DFT results

We ran LDA on Mo₄Mn in R3̄m (remark: not the ground state; doubtful) and found that its volume is 14 Å³/atom.
We ran r2SCAN on ReMoV₂ in F4̄3m and found that its theoretical density is 11.28 g/cm³, its average nearest-neighbor distance ⟨d_NN⟩ is 2.638 Å, its lattice parameter along the a axis is 6.093 Å and its mean distance between the rhenium site and the 8 closest atoms is 2.638 Å.
When Ga₂CaS₂Se₂ in Cccm is calculated with LDA (remark: doubtful: it includes the strain energy of another functional's geometry), the ΔE_f is -1.1 eV atom⁻¹.
We ran r2SCAN on V₂MgS₅O in Cm and found that its volume is 20 Å³/atom.